Computed values

| Compound | Space group | Case | Functional | Remark | Result |
|---|---|---|---|---|---|
| hexagonal PbNbS₂ | P6₃/mmc | crystal structure from r2SCAN | r²SCAN with spin–orbit coupling + Boltzmann transport with a constant mean free path | not checked against measurements | transverse orbital magnetoresistance Δρ/ρ (averaged over three axes, with field times mean free path at 100 T nm) 3.2 %; transverse orbital magnetoresistance Δρ/ρ (averaged over three axes, with field times mean free path at 1000 T nm) 51 %; longitudinal orbital magnetoresistance Δρ/ρ (averaged over three axes, with field times mean free path at 100 T nm) 0.25 %; longitudinal orbital magnetoresistance Δρ/ρ (averaged over three axes, with field times mean free path at 1000 T nm) 1.9 % |
| gas-phase reaction AlMe2Cl + NH3 → AlMeCl(NH2) + CH4 | - | - | transition-state theory on ωB97M(2)//PBE0-D3(BJ) | not checked against measurements; the barrier from the reactants' complex may be much higher | log10 of the rate per molecule in s⁻¹ under 100 Pa of the co-reactant (200 °C) -0.4; log10 of the rate per molecule in s⁻¹ under 100 Pa of the co-reactant (300 °C) 0.1; log10 of the rate per molecule in s⁻¹ under 100 Pa of the co-reactant (400 °C) 0.5 |
| the gas-phase dissociative electron attachment e⁻ + Ni(OMe) → Ni + OCH3⁻ | - | - | ωB97M-V//ωB97X-D3(BJ) | not checked against measurements; the double hybrid and the other functionals disagree | thermochemical threshold energy at 0 K 1.31 eV |
| gas-phase reaction Ga(SMe)3 → Ga(SMe)2 + SMe | - | - | ωB97M-V//PBE0-D3(BJ) | not checked against measurements | bond dissociation enthalpy at 298 K 324.1 kJ/mol; Gibbs energy of reaction at 298 K and 1 bar 270 kJ/mol; Gibbs energy of reaction at 500 K and 1 bar 231 kJ/mol; Gibbs energy of reaction at 700 K and 1 bar 192 kJ/mol |